| compound | symmetry | system | theory | remark | result |
|---|---|---|---|---|---|
| AgAuCu2Sn2 | I4mm, #107 | (1+1) SL | r²SCAN | - | electronic DOS in a window of about ±0.4 eV centered on the Fermi energy 0.320 states/eV per atom |
| Fe4PdPtNi2 | P4/mmm, #123 | (2+2) SL | PBEsol | - | electronic DOS in a window of about ±0.4 eV centered on the Fermi energy 0.763 states/eV per atom; spin polarisation near the Fermi level -36.70 %; largest local spin magnetic moment μ_spin 2.792 μB |
| TaNbS2Se2 | P3m1 | 2 + 2 superlattice | PBE+rVV10L | doubtful | electronic DOS in a window of about ±0.4 eV centered on the Fermi energy 0.667 states/eV per atom |
| Re3Ga | I4/mmm | - | LDA | - | electronic DOS in a window of about ±0.4 eV centered on the Fermi energy 0.999 states/eV per atom |
| Ba2NbTiO6 | P4/mmm, #123 | - | PBEsol | - | electronic DOS in a window of about ±0.4 eV centered on the Fermi energy 0.200 states/eV per atom |
| ScNb | P-3m1, #164 | (4+4) SL | PBE | - | electronic DOS in a window of about ±0.4 eV centered on the Fermi energy 1.527 states/eV per atom |
| TaWSiGe | Pmm2, #25 | (2+2) SL | PBE | - | electronic DOS in a window of about ±0.4 eV centered on the Fermi energy 0.463 states/eV per atom |
| Al4N2PAs | Pm, #6 | - | revPBE+D3(BJ) | - | electronic DOS in a window of about ±0.4 eV centered on the Fermi energy 0.081 states/eV per atom |
| Co2Pd2Si3Ge | Pm, #6 | - | PBEsol | - | electronic DOS in a window of about ±0.4 eV centered on the Fermi energy 0.383 states/eV per atom |
| Sc2ZrAs2SeS | Pmm2, #25 | (2+2) SL | PBE | - | electronic DOS in a window of about ±0.4 eV centered on the Fermi energy 0.376 states/eV per atom |
| NiPdGe2 | P21/m, #11 | (1+1) SL | PBEsol | - | electronic DOS in a window of about ±0.4 eV centered on the Fermi energy 0.329 states/eV per atom |
| B2NAs | R3m | - | GFN1-xTB (tight binding) | - | electronic DOS in a window of about ±0.4 eV centered on the Fermi energy 0.032 states/eV per atom |